Computed values

HSE06 + transition-state theory with r2SCAN prefactors gives a single F-for-O substitution in an amorphous oxide with cation composition In:Ga:Zn = 10:1:1 (averaged over sites) (remark: a learned potential made the glass; not checked against measurements; a lower hop is often missed; one hop doesn't show how mobile it is) a log10 of the lowest-barrier hop rate per second, charge +1, F moving to another site, at 100 °C of -10.1, a log10 of the lowest-barrier hop rate per second, charge +1, F moving to another site, at 250 °C of -3.4 and a log10 of the lowest-barrier hop rate per second, charge +1, F moving to another site, at 400 °C of 0.4.